amorphous InGaZnO4 (a-InGaZnO4), O atom (neighbours Zn at 1.85 Å (which has 3 O), Zn at 1.97 Å (5 O), In at 2.09 Å (5 O); 2.97 Å from the defect) at an O vacancy (charge +2; the missing O was bonded to 2 In, 1 Ga and 1 Zn; nearest metals Zn at 2.5 Å, In at 2.5 Å, Ga at 2.7 Å, In at 2.8 Å and Zn at 3.1 Å)
functional: r²SCAN
remark: such values missed their lab check; a learned potential made the glass
quadrupole coupling C_Q of ¹⁷O: 3.94 MHz
field-gradient asymmetry η: 0.86

alpha-quartz SiO2, vacancy–H complex (V_O–H_i), charge -1, C1 symmetry, local vibrational mode: the highest of 2, mainly a stretch of Si-H
functional: r²SCAN
harmonic wavenumber: 1980 cm-1
harmonic wavenumber (D in place of the defect's H): 1422 cm-1
harmonic wavenumber (³⁰Si in place of ²⁸Si at a Si 1.53 Å from the defect's H): 1978 cm-1

He–Hg pair (neutral atoms, isolated), lowest electronic state found, relative to the separate atoms
functional: scalar-relativistic Hartree-Fock
remark: not checked against measurements
interaction energy (0.1 Å apart): 9734.0 eV
interaction energy (0.125 Å apart): 6628.5 eV
interaction energy (0.15 Å apart): 4713.4 eV
interaction energy (0.2 Å apart): 2614.3 eV
interaction energy (0.25 Å apart): 1608.7 eV
interaction energy (0.3 Å apart): 1065.4 eV

Si2N2O (No. 36), F–vacancy complex (F_O–V_O), charge +1, C1 but nearly Cs symmetry, atom: the defect's F, with 2 Si as neighbours
functional: r²SCAN
single-atom (Einstein) wavenumber (stiffest axis, with all other atoms held): 459 cm-1
single-atom (Einstein) wavenumber (middle axis, with all other atoms held): 268 cm-1
single-atom (Einstein) wavenumber (softest axis, with all other atoms held): 234 cm-1

Cu(111) (clean) vs. a-SiO2 (4.1 OH nm⁻²), initial uptake of MoCl5 after the inhibitor bis(dimethylamino)dimethylsilane (100 Pa; a full layer wherever it stays), precursor at 10 Pa
functional: transition-state theory on r2SCAN+rVV10 (no better than guessing on published processes)
remark: this method missed its lab check on sticking probabilities; first steps on ideal surfaces, not a film's selectivity; one patch of a glass that a learned potential made; the slab has a lower form; this approach missed its lab check on selectivity
log10 of the uptake rate on Cu(111) over that on SiO2 (250 °C): 6.8

P42/nmc-phase Hf0.5Zr0.5O2 whose cation sites are 3.12% Al and whose anion sites are 1.56% F, stress-free, one quasi-random Zr16Hf15AlO63F cell
functional: r2SCAN+rVV10
remark: not checked against measurements
shortest edge of the pseudocubic cell: 5.059 Å
middle edge of the pseudocubic cell: 5.061 Å
longest edge of the pseudocubic cell: 5.191 Å

non-crystalline In–Ga–Zn oxide with [In]:[Ga]:[Zn] = 3:1:1, Ga atom (bonded to 4 O; 3.00 Å from the defect) at an O vacancy holding one H (charge +1; as H on metal; the missing O was bonded to 2 In and 2 Zn; nearest metals Zn at 1.8 Å, In at 2.2 Å, Zn at 2.6 Å, In at 3.1 Å and Ga at 3.1 Å)
functional: LAK on r2SCAN geometries
remark: such values missed their lab check; a learned potential made the glass
quadrupole coupling C_Q of ⁷¹Ga: -17.4 MHz

gaseous GeMeBr, name: bromo(methyl)germanium
functional: ωB97X-D3(BJ)
Ge-C distance: 1.978 Å
Ge-Br distance: 2.343 Å
Br-Ge-C angle: 96 degrees